Computed values

We ran DFT-PBEsol on Y3Tc5NiSi6 (F222) and found that its PBEsol temperature derivative of pressure at constant volume and 300 K is 3.06 MPa/K. We ran DFT-PBEsol on Ta2CAs (P6_3/mmc, no. 194) and found that its PBEsol temperature derivative of pressure at constant volume and 300 K is 4.01 MPa/K. We ran DFT-PBEsol on VRuRhZn (P4/nmm, no. 129) and found that its PBEsol temperature derivative of pressure at constant volume and 300 K is 5.91 MPa/K. When Mg2Ge3O6(OH)4 (P1) is calculated with DFT-PBEsol, the PBEsol temperature derivative of pressure at constant volume and 300 K is 3.63 MPa/K. We ran DFT-PBEsol on BeSiO3 (Aem2, no. 39) and found that its PBEsol temperature derivative of pressure at constant volume and 300 K is 0.76 MPa/K. When AlCrO3 (R-3) is calculated with DFT-PBEsol, the PBEsol temperature derivative of pressure at constant volume and 300 K is 3.84 MPa/K. When Cs4SrCl6 (R-3c, no. 167) is calculated with DFT-PBEsol, the PBEsol temperature derivative of pressure at constant volume and 300 K is 1.90 MPa/K.